Relaxed structures from a DFT study of interstitial Li in ScAl7N8 (Cm)

They can include metastable forms and reference structures, such as a clean host or a free molecule. Learned potentials proposed many of the starting structures, and made any amorphous part.

A periodic cell (Al28LiN32Sc4, charge +1), relaxed in r2SCAN with forces of up to 0.11 eV/Å left:
65
Lattice="-5.0116 6.3218 5.4805 5.0116 6.3218 -5.4805 -5.0257 6.3218 -5.484" pbc="T T T"
Al 0.061 11.1 -8.187
N -0.663 9.494 -7.435
Al -2.445 12.653 -7.307
N -0.533 12.661 -7.3
Al -2.6 9.494 -7.204
Sc -5.018 6.323 -5.469
N -2.948 6.335 -5.477
Al -0.001 6.35 -5.454
N 1.953 6.387 -5.492
Sc -0.003 9.494 -5.488
N 2.07 9.493 -5.487
Sc -5.017 12.665 -5.469
N -2.946 12.652 -5.475
Al -4.939 15.814 -5.506
N -3.014 15.815 -5.469
Al -5.018 9.495 -5.428
N -3.068 9.494 -5.401
N -0.595 7.835 -4.49
Al -2.474 7.895 -4.507
Al 2.55 7.942 -4.532
N -5.606 7.993 -4.484
N -5.606 10.996 -4.483
Al -2.474 11.091 -4.505
N -0.594 11.152 -4.489
Al -2.448 14.219 -4.539
N -5.637 14.348 -4.48
N -5.634 17.283 -4.478
Li -6.467 15.818 -3.656
N -3.063 4.735 -2.73
N 1.958 4.746 -2.731
Al 0.036 4.77 -2.722
Al -4.985 7.935 -2.723
N -3.077 7.923 -2.699
Al 0.033 7.892 -2.734
N 1.941 7.896 -2.723
Al -4.983 11.051 -2.723
N -3.075 11.061 -2.697
Al 0.035 11.093 -2.734
Al -4.952 14.209 -2.707
N -3.063 14.252 -2.729
N -0.612 6.331 -1.921
Al -7.517 9.494 -1.852
N -5.637 9.493 -1.93
N -0.611 12.656 -1.924
Al -2.421 3.172 -1.824
N -0.502 3.171 -1.811
Al -2.495 6.323 -1.847
Al -2.43 9.491 -1.806
N -0.514 9.493 -1.828
N -5.544 12.645 -1.818
Al -7.457 12.655 -1.828
Al -2.495 12.662 -1.85
Al -5.012 6.315 0.026
N -3.059 6.276 -0.01
Sc -5.014 9.494 0.003
N -2.924 9.493 0.046
Al -2.545 7.818 0.892
Al -7.461 11.09 0.941
Al -2.544 11.171 0.895
Al -2.46 4.72 0.95
N -5.576 7.817 0.993
N -5.577 11.171 0.993
N -3.051 7.921 2.75
N -3.071 4.769 2.757
Al -4.973 7.896 2.757

A periodic cell (Al28LiN32Sc4, charge -1), relaxed in r2SCAN with forces of up to 0.38 eV/Å left:
65
Lattice="-5.0116 6.3218 5.4805 5.0116 6.3218 -5.4805 -5.0257 6.3218 -5.484" pbc="T T T"
Al 0.046 11.07 -8.241
N -0.67 9.483 -7.427
N -0.521 12.646 -7.356
Al -2.431 12.652 -7.345
Al -2.597 9.482 -7.227
Al -4.854 15.492 -5.649
N -2.934 6.348 -5.474
Al -5.014 9.5 -5.452
Sc 0.008 9.464 -5.471
N 2.082 9.485 -5.522
N -2.846 12.568 -5.518
Al -0.041 12.626 -5.495
N -2.854 15.897 -5.497
Al 0.026 6.361 -5.422
N -3.057 9.469 -5.423
Al 2.581 7.927 -4.586
N -5.577 7.961 -4.553
Al -2.504 14.209 -4.638
Al -2.442 7.892 -4.499
N -5.606 10.997 -4.522
Al -2.461 11.055 -4.528
N -0.582 11.137 -4.521
N -5.627 17.219 -4.525
N -0.559 7.831 -4.422
N -5.79 14.261 -4.366
Li -6.438 15.792 -3.689
N -3.085 4.724 -2.755
N 1.958 4.734 -2.75
Al -4.986 7.921 -2.779
N 2.014 7.891 -2.8
Al -5.002 11.062 -2.776
Al 0.021 11.112 -2.769
N -3.096 14.244 -2.779
Al 0.037 4.757 -2.736
N -3.089 7.917 -2.714
N -3.107 11.074 -2.738
Al -4.995 14.179 -2.703
Al 0.087 7.91 -2.542
N -0.679 6.261 -1.969
N -5.619 9.484 -2.002
N -0.638 12.664 -1.955
Al -2.437 3.165 -1.866
Al -2.525 6.31 -1.854
Al -7.498 9.486 -1.891
N -0.605 9.606 -1.895
Al -2.512 12.657 -1.889
N -0.521 3.161 -1.84
Al -2.471 9.509 -1.822
Al -7.458 12.649 -1.825
N -5.548 12.626 -1.783
Sc 0.074 6.474 -0.087
N -3.112 6.274 -0.027
Sc -5.121 9.495 -0.03
N -3.008 9.474 0.021
Sc 0.015 12.572 -0.024
N -3.038 12.683 -0.04
Al -2.442 4.736 0.911
Al -2.618 7.809 0.909
Al -7.424 11.122 0.939
Al -2.537 11.118 0.857
N -5.601 7.796 0.97
N -5.544 11.191 0.994
N -3.072 4.774 2.73
Al -5.01 7.893 2.736
N -3.114 7.902 2.78

A periodic cell (Al28LiN32Sc4, atomic moments summing to 0.5 μB), relaxed in r2SCAN with forces of up to 0.31 eV/Å left:
65
Lattice="-5.0116 6.3218 5.4805 5.0116 6.3218 -5.4805 -5.0257 6.3218 -5.484" pbc="T T T"
Al 0.05 11.075 -8.228
N -0.669 9.485 -7.435
N -0.527 12.647 -7.343
Al -2.44 12.651 -7.334
Al -2.601 9.483 -7.227
Al -4.913 15.64 -5.585
N -2.944 6.331 -5.485
N 1.963 6.362 -5.512
Al -5.015 9.5 -5.453
Sc 0.001 9.472 -5.483
N 2.077 9.486 -5.512
N -2.886 12.612 -5.503
Al -0.017 12.626 -5.488
N -2.961 15.832 -5.49
Al 0.009 6.345 -5.446
N -3.061 9.475 -5.424
Al 2.562 7.929 -4.569
Al -2.461 14.204 -4.587
N -0.576 7.823 -4.459
Al -2.458 7.886 -4.514
N -5.595 7.976 -4.533
N -5.6 11.005 -4.523
Al -2.471 11.072 -4.531
N -0.589 11.142 -4.517
N -5.624 17.227 -4.526
N -5.714 14.311 -4.417
Li -6.446 15.803 -3.675
N -3.081 4.718 -2.755
Al 0.03 4.75 -2.751
N 1.955 4.737 -2.753
Al -4.991 7.924 -2.766
N 1.974 7.889 -2.773
Al -4.996 11.058 -2.77
Al 0.028 11.098 -2.765
N -3.079 14.24 -2.762
N -3.09 7.916 -2.72
N -3.094 11.062 -2.73
Al -4.974 14.189 -2.708
Al 0.054 7.889 -2.644
N -0.665 6.277 -1.985
N -5.634 9.487 -1.982
Al -2.431 3.162 -1.853
Al -2.519 6.308 -1.868
Al -7.513 9.481 -1.88
N -0.564 9.548 -1.882
Al -2.506 12.651 -1.876
N -0.628 12.653 -1.949
N -0.515 3.158 -1.838
Al -2.451 9.495 -1.831
Al -7.459 12.644 -1.834
N -5.548 12.632 -1.808
Sc 0.045 6.437 -0.079
N -3.083 6.279 -0.029
Sc -5.053 9.483 -0.034
N -2.963 9.476 0.019
Sc 0.007 12.601 -0.015
Al -2.445 4.729 0.917
Al -2.576 7.812 0.897
Al -7.456 11.088 0.926
Al -2.537 11.132 0.863
N -5.581 7.802 0.972
N -5.572 11.161 0.97
N -3.069 4.764 2.732
Al -4.991 7.886 2.739
N -3.085 7.903 2.758

A periodic cell (Al28LiN32Sc4, charge -1), relaxed in r2SCAN with forces of up to 0.31 eV/Å left:
65
Lattice="-5.0116 6.3218 5.4805 5.0116 6.3218 -5.4805 -5.0257 6.3218 -5.484" pbc="T T T"
Al -0.008 11.057 -8.249
N -0.635 9.481 -7.462
Al -2.53 9.465 -7.318
Al -2.456 12.629 -7.282
N -0.546 12.59 -7.213
Al 0.044 6.333 -5.488
N 2.069 9.449 -5.513
Sc -0.024 9.474 -5.521
N -2.957 12.646 -5.469
Al -4.978 15.815 -5.451
N -3.021 15.79 -5.451
N -2.919 9.49 -5.43
Al -2.409 7.835 -4.584
Al -2.394 11.115 -4.556
N -0.542 7.8 -4.491
Al 2.536 7.897 -4.51
N -5.57 10.838 -4.515
N -0.53 11.127 -4.494
Al -2.443 14.197 -4.515
N -5.575 14.283 -4.539
N -5.598 17.311 -4.521
N -5.667 7.987 -4.296
Li -3.993 9.458 -3.78
N -3.133 4.769 -2.76
Al 0.019 4.846 -2.803
N -3.141 10.997 -2.761
Al -4.999 14.247 -2.773
N 1.936 4.766 -2.726
N -3.107 7.946 -2.743
Al 0.04 7.892 -2.723
N 1.933 7.883 -2.686
Al 0.062 11.03 -2.739
Al -5.086 11.084 -2.7
N -3.102 14.222 -2.73
Al -5.062 7.827 -2.603
N -0.657 3.355 -2.018
N -0.697 12.493 -2.006
Al -2.496 3.193 -1.889
Al -2.517 6.325 -1.861
N -0.642 6.362 -1.948
N -5.613 9.478 -1.864
Al -2.525 12.607 -1.865
Al -7.504 9.469 -1.815
Al -2.406 9.49 -1.789
N -0.507 9.461 -1.822
Al -7.475 12.662 -1.84
N -5.553 12.671 -1.844
Al -0.109 2.862 -0.263
Sc 0.014 0.165 -0.095
Sc -0.008 6.236 -0.008
N -2.993 6.302 0.009
N -2.928 9.476 0.007
N -7.931 12.621 -0.023
N -3.036 12.635 0.001
Al -4.946 6.317 0.099
Sc -5.006 9.463 0.094
Al -2.429 4.673 0.925
Al -2.434 7.904 0.936
Al -7.487 11.081 0.926
Al -2.429 11.057 0.939
N -5.601 11.202 0.931
N -5.576 7.78 1.071
N -3.031 7.885 2.718
N -3.031 4.729 2.752
Al -4.985 7.885 2.977

A periodic cell (Al28LiN32Sc4, charge -1), relaxed in r2SCAN with forces of up to 0.33 eV/Å left:
65
Lattice="-5.0116 6.3218 5.4805 5.0116 6.3218 -5.4805 -5.0257 6.3218 -5.484" pbc="T T T"
Al -0.002 11.017 -8.194
N -0.628 9.458 -7.361
Al -2.508 9.461 -7.312
Al -2.466 12.624 -7.331
N -0.565 12.633 -7.333
N -2.892 6.319 -5.479
Al -4.971 9.454 -5.458
N -3.016 9.469 -5.457
N 2.072 9.455 -5.498
N -2.903 12.619 -5.485
Al -0.08 12.615 -5.539
Sc -4.988 12.699 -5.503
N -2.893 15.748 -5.457
Sc -0.001 9.484 -5.411
Al 2.576 7.879 -4.566
N -5.601 7.959 -4.55
N -5.549 10.986 -4.55
N -0.585 7.766 -4.523
Al -2.469 7.863 -4.537
Al -2.422 11.061 -4.507
Al -2.429 14.18 -4.527
N -5.575 14.386 -4.535
N -0.53 11.17 -4.401
N -5.714 17.267 -4.37
Al 0.006 7.797 -2.774
Al -5.022 7.889 -2.803
Al -4.982 11.037 -2.773
Al -4.987 14.263 -2.767
N -3.1 4.71 -2.731
Al 0.014 4.744 -2.734
N 1.903 4.727 -2.701
N -3.137 7.859 -2.749
N 1.927 7.869 -2.745
N -3.082 11.031 -2.725
N -3.086 14.235 -2.741
Al 0.034 10.948 -2.353
N -5.644 9.468 -2.003
N -0.661 12.729 -2.013
N -0.65 6.269 -1.935
N -0.667 9.249 -1.898
Al -7.535 9.492 -1.861
N -5.51 12.638 -1.859
Al -2.512 12.642 -1.857
Al -2.465 3.15 -1.834
N -0.55 3.194 -1.813
Al -2.53 6.303 -1.845
Al -2.51 9.417 -1.848
Al -7.401 12.617 -1.791
Al 0.082 9.684 -0.109
Sc 0.037 12.449 -0.086
N -3.06 6.313 0.028
Sc -5.1 9.46 -0.036
N -3.02 9.485 -0.023
Al -4.979 12.624 -0.002
N -3.045 12.623 -0.002
Al -2.386 4.676 0.879
Al -2.417 7.974 0.896
Al -7.475 11.059 0.926
N -5.543 7.769 0.996
Al -2.511 11.031 0.951
N -5.584 11.146 0.985
Li -3.99 6.227 1.845
N -3.003 4.774 2.677
N -3.085 7.857 2.735
Al -5.043 7.98 2.788

A periodic cell (Al28LiN32Sc4, charge -1), relaxed in r2SCAN with forces of up to 0.17 eV/Å left:
65
Lattice="-5.0116 6.3218 5.4805 5.0116 6.3218 -5.4805 -5.0257 6.3218 -5.484" pbc="T T T"
Al 0.035 11.042 -8.191
N -0.651 9.5 -7.366
Al -2.55 9.453 -7.309
N -0.485 12.638 -7.282
Al -2.424 12.601 -7.229
N -3.355 9.28 -5.595
N 2.089 9.439 -5.483
N -2.939 6.321 -5.441
Al 0.034 6.338 -5.432
N 1.974 6.304 -5.435
N -2.983 12.556 -5.404
Al -4.954 15.814 -5.423
N -3.018 15.79 -5.423
Sc -0.157 9.645 -5.348
Al -2.721 10.736 -4.576
N -0.56 7.815 -4.48
N -5.68 7.933 -4.455
Al -2.461 7.937 -4.549
Al 2.495 7.905 -4.506
N -5.698 10.947 -4.467
Al -2.533 14.199 -4.541
N -5.571 17.32 -4.485
N 0.393 11.365 -4.42
N -5.527 14.35 -4.438
Li -1.193 12.282 -3.92
N -3.071 4.737 -2.719
Al 0.053 4.733 -2.744
N 1.961 4.733 -2.715
Al -4.969 7.901 -2.747
N -3.061 7.925 -2.745
Al 0.07 7.878 -2.724
N 1.965 7.861 -2.662
Al -5.079 11.039 -2.709
N -3.183 11.046 -2.682
N -3.071 14.219 -2.71
Al -4.969 14.267 -2.669
Al 0.25 11.027 -2.629
N -0.547 6.299 -1.974
N -0.664 12.586 -1.99
N -0.582 3.14 -1.893
Al -2.407 6.346 -1.92
N -5.589 9.429 -1.888
Al -2.397 9.505 -1.871
Al -2.481 3.151 -1.813
Al -7.451 9.423 -1.769
N -0.463 9.472 -1.787
Al -2.582 12.615 -1.8
Al -7.405 12.659 -1.767
N -5.519 12.676 -1.789
Al -4.672 6.43 -0.084
N -2.767 6.471 -0.093
Sc 0.013 0.029 -0.017
Al -0.207 3.112 0.006
Sc -0.094 6.293 0.03
Sc -4.976 9.467 0.03
N -2.894 9.509 -0.003
Al -2.361 7.974 0.943
Al -2.678 4.763 0.98
N -5.613 7.749 0.959
Al -7.465 11.074 0.952
N -5.584 11.147 0.978
Al -2.432 11.061 0.959
Al -4.97 7.872 2.733
N -3.06 7.86 2.725
N -2.888 4.72 2.962

A periodic cell (Al56LiN64Sc8, charge +1), relaxed in r2SCAN:
129
Lattice="-10.0372 -6.3218 -0.0035 10.0372 -6.3218 0.0035 0.0141 -6.3218 10.9645" pbc="T T T"
Al 0.039 -9.483 0.024
N 1.994 -9.483 0.016
N -7.973 -6.325 -0.003
Al -5.018 -6.34 0.013
Sc -0.003 -6.314 0.001
N 2.064 -6.319 0
Al 5.019 -6.304 0.018
N -2.941 -3.161 0.035
N 1.984 -3.161 0.013
Sc -0.003 -0.008 0.001
Al 2.554 -11.078 0.946
Al -2.464 -11.03 0.945
Al -7.482 -7.889 0.945
Al -2.464 -7.936 0.945
Al 2.554 -7.887 0.946
Al 7.48 -7.811 0.889
Al -2.556 -4.833 0.885
Al 2.555 -4.755 0.948
N -0.579 -10.976 0.984
N -0.578 -7.989 0.983
N -5.609 -7.816 0.989
N 4.446 -7.804 0.985
N -5.591 -4.84 0.981
N 4.428 -4.827 0.993
N -0.622 -4.631 1
N -0.623 -1.691 1
Li -1.446 -3.16 1.82
Al -4.986 -11.081 2.746
Al 0.038 -11.037 2.747
Al -4.986 -7.884 2.746
Al 0.038 -7.929 2.747
Al 5.046 -7.882 2.749
N 6.973 -7.906 2.744
Al -4.991 -4.762 2.745
N -3.064 -4.738 2.74
Al 0.062 -14.195 2.776
N -3.077 -11.08 2.752
N 1.948 -11.049 2.757
N -8.092 -7.915 2.757
N -3.077 -7.886 2.752
N 1.948 -7.917 2.756
Al 0.063 -4.771 2.776
N 1.945 -4.729 2.761
N -0.624 -9.483 3.543
N -5.638 -6.32 3.542
N 4.399 -6.324 3.546
N -0.664 -3.161 3.523
Al 2.518 -12.637 3.648
Al -2.508 -9.483 3.642
Al 2.518 -6.329 3.648
Al -2.435 -12.639 3.659
N -0.518 -12.632 3.669
Al -7.445 -9.482 3.661
N -5.534 -9.482 3.66
Al 2.585 -9.483 3.66
N 4.513 -9.483 3.666
Al -2.435 -6.327 3.659
N -0.518 -6.334 3.669
Al 7.439 -9.484 3.75
N -2.948 -12.647 5.479
Al 0.04 -12.642 5.519
N 1.991 -12.644 5.5
Sc 5.016 -12.643 5.483
N -7.973 -9.483 5.477
Al -4.979 -9.482 5.51
N -3.026 -9.482 5.498
Sc -0.002 -9.482 5.48
N 2.074 -9.483 5.481
Al 5.027 -9.482 5.532
N 6.983 -9.483 5.549
N -2.947 -6.319 5.479
Al 0.04 -6.323 5.519
N 1.991 -6.321 5.5
Sc 5.016 -6.322 5.483
Sc 0 -3.161 5.47
Al -2.463 -14.201 6.441
Al 2.559 -14.238 6.429
Al -2.461 -11.076 6.427
Al 2.553 -11.05 6.431
Al 7.574 -11.086 6.444
Al -7.478 -11.048 6.425
Al -2.461 -7.889 6.427
Al 2.553 -7.915 6.43
N -0.578 -14.138 6.468
N -0.579 -11.158 6.472
N -5.595 -10.968 6.469
N 4.433 -10.973 6.476
N -5.595 -7.996 6.468
N 4.433 -7.992 6.476
N -0.579 -7.807 6.472
N -0.578 -4.827 6.468
N -3.075 -14.242 8.237
Al 0.04 -14.21 8.231
N 1.946 -14.209 8.239
Al -9.997 -11.077 8.228
N -8.092 -11.078 8.235
Al 0.036 -11.086 8.225
N 1.94 -11.076 8.24
Al -4.985 -11.046 8.228
N -3.074 -11.048 8.245
Al 5.052 -11.045 8.231
N 6.962 -11.046 8.241
Al -4.985 -7.918 8.228
N -3.074 -7.917 8.245
Al 0.036 -7.879 8.226
N 1.94 -7.889 8.24
Al 5.053 -7.92 8.23
N -0.621 -12.646 9.036
N -5.637 -9.482 9.026
N 4.4 -9.482 9.028
N -0.621 -6.319 9.036
Al -2.429 -15.804 9.139
N -0.512 -15.804 9.145
Al 2.515 -15.805 9.12
Al -2.506 -12.655 9.105
Al -7.452 -12.645 9.13
N -5.539 -12.646 9.138
Al 2.585 -12.642 9.134
N 4.498 -12.641 9.141
Al 7.531 -12.633 9.109
Al -2.431 -9.483 9.143
N -0.516 -9.482 9.136
Al 2.521 -9.482 9.113
Al 0.082 -9.483 10.937
N -2.937 -15.805 10.961
Sc 5.015 -15.805 10.96
N -3.05 -12.694 10.951
N 6.987 -12.594 10.955
Sc 5.028 -9.483 10.962

A periodic cell (Al56LiN64Sc8, charge -1), relaxed in r2SCAN:
129
Lattice="-10.0372 -6.3218 -0.0035 10.0372 -6.3218 0.0035 0.0141 -6.3218 10.9645" pbc="T T T"
Sc -5.01 -9.476 0.017
N -2.941 -9.486 0.001
Al 0.018 -9.49 0.035
N 1.962 -9.487 0.02
N -7.986 -6.297 0.024
Al -4.97 -6.312 0.045
N -3.021 -6.326 0.027
Sc -0.018 -6.327 0
Al 5.037 -6.332 0.022
N 6.997 -6.329 0.023
Al 0.051 -3.167 0.036
N 2 -3.17 0.044
Al -2.462 -11.058 0.939
Al -7.492 -7.876 0.947
Al 2.548 -7.901 0.938
Al 7.581 -7.93 0.937
Al 2.556 -4.758 0.933
Al 2.545 -11.066 0.97
N -0.581 -10.984 0.993
N -0.583 -8.002 0.997
Al -2.464 -7.92 0.958
N -5.607 -7.792 0.99
N 4.433 -7.828 0.969
N -5.598 -4.824 1.001
N 4.435 -4.842 0.969
Al -2.463 -4.73 0.953
N -0.585 -4.647 0.985
N -0.57 -1.661 0.972
Al -4.975 -11.076 2.723
N -3.079 -11.088 2.72
Al -10.025 -7.899 2.742
N 1.951 -7.912 2.748
Al 5.066 -7.907 2.727
N 6.971 -7.907 2.739
Al 0.034 -4.714 2.729
N 1.933 -4.718 2.719
Al 0.014 -11.03 2.782
N 1.924 -11.041 2.764
N -8.122 -7.895 2.751
Al -5.005 -7.879 2.751
N -3.092 -7.892 2.763
Al 0.043 -7.933 2.76
Al -4.985 -4.761 2.764
N -3.067 -4.782 2.778
Al 2.596 -6.296 3.549
N 4.456 -6.331 3.479
N -0.626 -3.156 3.544
Al -7.499 -9.474 3.625
N -5.61 -9.486 3.606
Al -2.537 -9.507 3.628
N -0.648 -9.467 3.579
Al 7.518 -9.49 3.642
N -5.657 -6.321 3.556
N -0.484 -6.311 3.65
Al -2.478 -12.648 3.667
N -0.553 -12.641 3.666
Al 2.493 -12.63 3.652
Al 2.561 -9.484 3.691
N 4.494 -9.482 3.656
Al -2.41 -6.356 3.707
N -3.276 -9.669 5.365
Al 0.337 -6.206 5.374
N 2.234 -6.16 5.367
N -3.014 -12.669 5.479
Al 0.017 -12.621 5.507
N 1.969 -12.641 5.502
N -7.979 -9.455 5.472
Al -5.124 -9.526 5.463
N 2.069 -9.514 5.472
Al 4.981 -9.463 5.524
N 6.974 -9.479 5.49
Sc 10.018 -9.468 5.487
N -2.93 -6.391 5.543
Sc -5.013 -6.336 5.49
Sc 4.897 -6.319 5.484
Sc -0.155 -9.332 5.599
Al -2.504 -14.202 6.422
Al 2.528 -14.214 6.425
Al -2.495 -11.087 6.408
Al 7.517 -11.054 6.395
Al -7.451 -10.997 6.441
Al 2.538 -11.029 6.415
Al -2.668 -8.22 6.393
Al 2.338 -7.879 6.441
N -0.591 -4.868 6.433
N -0.607 -14.128 6.468
N -0.6 -11.161 6.466
N -5.614 -10.959 6.526
N 4.44 -10.988 6.478
N -5.631 -8.01 6.466
N 4.364 -7.99 6.488
N 0.397 -7.59 6.522
Li -1.179 -6.657 7.03
Al 4.987 -14.254 8.247
N -3.095 -14.246 8.239
Al 0.014 -14.208 8.226
N 1.924 -14.215 8.241
N -8.106 -11.092 8.243
Al 0.032 -11.091 8.215
N 1.946 -11.078 8.245
Al 5.058 -11.063 8.229
N 6.972 -11.068 8.232
Al -4.969 -11.034 8.247
N -3.072 -11.05 8.244
Al 5.009 -7.923 8.228
Al 0.04 -4.764 8.218
N -3.176 -7.927 8.28
Al 0.247 -7.936 8.309
N 2.116 -7.905 8.425
N -0.63 -12.652 9.032
N -5.681 -9.494 9.043
N -0.663 -6.374 8.956
Al -2.45 -15.81 9.132
N -0.525 -15.821 9.139
Al 2.488 -15.812 9.134
Al 7.469 -12.676 9.144
Al -2.519 -12.648 9.119
Al 2.566 -12.643 9.138
N 4.476 -12.644 9.147
Al -2.393 -9.469 9.092
N 4.455 -9.518 9.057
Al -7.393 -12.629 9.19
N -5.494 -12.621 9.175
N -0.469 -9.492 9.157
Al 2.582 -9.522 9.172
Sc -4.984 -9.492 10.946
N -2.912 -9.494 10.947
Sc -0.005 -6.314 10.926
N 2.07 -12.651 10.963

A periodic cell (Al56LiN64Sc8, atomic moments summing to 0.5 μB), relaxed in r2SCAN with forces of up to 0.12 eV/Å left:
129
Lattice="-10.0372 -6.3218 -0.0035 10.0372 -6.3218 0.0035 0.0141 -6.3218 10.9645" pbc="T T T"
Sc -5.032 -9.475 0.003
N -2.953 -9.48 0.005
Al 0.033 -9.469 0.039
N 1.993 -9.488 0.03
Sc 4.998 -9.488 0.008
N -7.974 -6.321 0.008
Al -5.02 -6.336 0.025
N 2.127 -6.344 0.013
Al 5.016 -6.309 0.027
N -2.957 -3.168 0.042
N 2.046 -3.143 0.026
Sc -0.008 -0.035 0.005
Al -2.459 -11.031 0.948
Al -2.44 -7.925 0.945
Al 7.499 -7.827 0.891
Al -2.57 -4.837 0.919
Al 2.565 -4.76 0.935
Al 2.547 -11.079 0.957
N -0.574 -10.984 0.989
N -0.565 -7.977 0.988
Al -7.476 -7.883 0.953
Al 2.558 -7.894 0.959
N -5.601 -7.806 1.008
N 4.455 -7.811 1.001
N -5.6 -4.841 0.999
N 4.447 -4.827 1.006
N -0.602 -1.727 0.989
N -0.683 -4.656 1.083
Li -1.415 -3.162 1.824
Al 0.036 -7.925 2.744
Al 0.062 -14.201 2.769
Al -4.976 -11.08 2.757
N -3.068 -11.079 2.761
Al 0.037 -11.036 2.754
N 1.947 -11.049 2.77
N -8.091 -7.915 2.765
Al -4.976 -7.883 2.757
N -3.068 -7.884 2.762
N 1.948 -7.916 2.769
Al 5.054 -7.885 2.758
N 6.977 -7.904 2.756
Al -5.002 -4.759 2.763
Al 0.051 -4.781 2.796
N -3.091 -4.743 2.776
N 1.943 -4.734 2.759
N -0.663 -3.159 3.539
N -0.618 -9.483 3.561
N -5.643 -6.324 3.556
N 4.405 -6.322 3.557
Al -2.425 -12.641 3.666
N -0.51 -12.631 3.678
Al 2.514 -12.642 3.657
Al -7.445 -9.487 3.657
N -5.531 -9.483 3.671
Al -2.5 -9.481 3.652
Al 2.581 -9.478 3.669
N 4.505 -9.478 3.681
Al -2.433 -6.324 3.672
N -0.518 -6.342 3.693
Al 2.52 -6.327 3.652
Al 7.444 -9.484 3.756
N 1.996 -12.651 5.508
Sc -5.009 -12.638 5.493
N -2.935 -12.642 5.49
Al 0.043 -12.635 5.542
Sc 5.021 -12.646 5.494
N -7.964 -9.485 5.476
Al -4.97 -9.485 5.52
N -3.014 -9.487 5.511
Sc -0.001 -9.489 5.51
N 2.074 -9.481 5.488
Al 5.03 -9.48 5.541
N -2.945 -6.319 5.493
Al 0.045 -6.323 5.526
N 1.997 -6.312 5.508
Sc 0.006 -3.163 5.478
N 6.984 -9.478 5.56
Al 2.557 -14.245 6.439
Al 2.557 -11.05 6.429
Al -7.477 -11.043 6.437
Al -2.46 -7.887 6.44
Al 2.55 -7.912 6.435
Al -2.456 -14.201 6.452
N -0.574 -14.144 6.468
N -0.557 -11.159 6.523
Al -2.44 -11.08 6.457
Al 7.578 -11.083 6.453
N -5.596 -10.969 6.476
N 4.441 -10.974 6.478
N -5.597 -7.999 6.473
N 4.431 -7.985 6.481
N -0.58 -7.798 6.472
N -0.576 -4.828 6.477
Al -4.987 -14.243 8.233
N -3.087 -14.249 8.242
Al 0.034 -14.218 8.236
N 1.947 -14.211 8.248
Al -9.998 -11.074 8.238
N -8.091 -11.076 8.246
N 1.979 -11.076 8.228
Al -4.986 -11.042 8.236
Al 5.055 -11.042 8.237
N 6.963 -11.046 8.249
Al -4.987 -7.919 8.232
N -3.086 -7.907 8.247
Al 0.031 -7.864 8.227
N 1.943 -7.886 8.245
Al 0.062 -11.085 8.34
N -3.084 -11.046 8.258
N -0.665 -12.692 9.004
N -5.64 -9.48 9.033
N 4.41 -9.48 9.033
N -0.622 -6.307 9.038
Al -2.428 -15.805 9.147
Al 2.514 -15.803 9.135
Al -2.518 -12.661 9.115
Al -7.457 -12.646 9.144
N -5.544 -12.644 9.144
Al 2.593 -12.635 9.146
N 4.51 -12.642 9.143
Al 7.532 -12.632 9.118
Al -2.441 -9.471 9.15
Al 2.53 -9.486 9.122
N -0.558 -9.423 9.101
N -0.511 -15.81 9.153
Sc 0.045 -12.548 10.913
Al 0.118 -9.638 10.883
N -3.067 -12.691 10.961
N 6.992 -12.599 10.964

A periodic cell (Al28LiN32Sc4, charge +1), relaxed in HSE06 with forces of up to 0.18 eV/Å left:
65
Lattice="-5.0116 6.3218 5.4805 5.0116 6.3218 -5.4805 -5.0257 6.3218 -5.484" pbc="T T T"
Al 0.059 11.099 -8.188
N -0.66 9.493 -7.431
Al -2.441 12.656 -7.304
N -0.528 12.661 -7.298
Al -2.599 9.492 -7.213
Sc -5.018 6.325 -5.471
N -2.954 6.334 -5.473
Al 0.002 6.348 -5.453
N 1.958 6.38 -5.483
Sc -0.006 9.493 -5.487
N 2.063 9.494 -5.485
Sc -5.018 12.661 -5.47
N -2.954 12.652 -5.474
Al -4.945 15.816 -5.505
N -3.02 15.815 -5.469
Al -5.017 9.492 -5.428
N -3.065 9.493 -5.41
N -0.593 7.837 -4.493
Al -2.474 7.897 -4.508
Al 2.549 7.943 -4.53
N -5.605 7.988 -4.487
N -5.605 10.997 -4.488
Al -2.473 11.09 -4.509
N -0.592 11.149 -4.494
Al -2.45 14.22 -4.54
N -5.633 14.342 -4.483
N -5.634 17.288 -4.482
Li -6.461 15.816 -3.657
N -3.063 4.735 -2.729
N 1.958 4.75 -2.727
Al 0.034 4.771 -2.725
Al -4.985 7.936 -2.725
N -3.074 7.925 -2.698
Al 0.034 7.893 -2.736
N 1.942 7.896 -2.722
Al -4.986 11.051 -2.726
N -3.075 11.065 -2.7
Al 0.034 11.094 -2.737
Al -4.953 14.21 -2.707
N -3.063 14.251 -2.73
N -0.61 6.333 -1.918
Al -7.516 9.493 -1.851
N -5.633 9.493 -1.927
N -0.61 12.653 -1.917
Al -2.42 3.171 -1.822
N -0.501 3.172 -1.811
Al -2.496 6.325 -1.846
Al -2.427 9.496 -1.808
N -0.511 9.494 -1.828
N -5.54 12.647 -1.818
Al -7.453 12.652 -1.823
Al -2.496 12.663 -1.844
Al -5.009 6.317 0.028
N -3.054 6.287 -0.004
Sc -5.017 9.494 0.004
N -2.934 9.492 0.041
Al -2.545 7.828 0.896
Al -7.462 11.089 0.942
Al -2.547 11.159 0.896
Al -2.462 4.723 0.95
N -5.576 7.82 0.99
N -5.577 11.167 0.99
N -3.069 4.768 2.759
Al -4.978 7.893 2.756
N -3.055 7.914 2.753
